HSE06 on r2SCAN geometries run on an extra Cu atom in amorphous MgSiO3, charge +2, Fermi level at mid-gap, mean over cells' lowest sites (remark: not checked against measurements; a learned potential made the glass; the glass settled further in some cells) finished: solution energy (against a free Cu atom) = -1.12 eV